DFT results

hcp Ru in P63/mmc, +0.8% biaxial strain in the (0001) plane by CHGNet 0.3.0 (machine-learned potential) (remark: without LO-TO splitting) => highest-frequency Γ mode without LO–TO splitting 124 1/cm
AlMn4W in F-43m by HSE03 (remark: doubtful; without LO-TO splitting) => highest-frequency Γ mode without LO–TO splitting 433 1/cm
Ta5HfC3Ge3 in P3m1 by MACE-MPA-0 (machine-learned potential) (remark: without LO-TO splitting) => highest-frequency Γ mode without LO–TO splitting 602 1/cm
Au6La2Si in P-3m1 by PBEsol (remark: without LO-TO splitting) => highest-frequency Γ mode without LO–TO splitting 256 1/cm
antiperovskite InLa3O in Pm-3m by r²SCAN (remark: without LO-TO splitting) => highest-frequency Γ mode without LO–TO splitting 333 1/cm
C8H4Cl2N2 in C2/c, at p = 8 GPa by r2SCAN+D3(BJ) (remark: without LO-TO splitting) => highest-frequency Γ mode without LO–TO splitting 3258 1/cm
TlNaBr2Cl2 in Cm by PET-OMat-S+D3(BJ) (machine-learned potential) (remark: without LO-TO splitting) => highest-frequency Γ mode without LO–TO splitting 243 1/cm
Ag2CdGeTe4 in I-42m by PET-OMAD-S (machine-learned potential) (remark: without LO-TO splitting) => highest-frequency Γ mode without LO–TO splitting 215 1/cm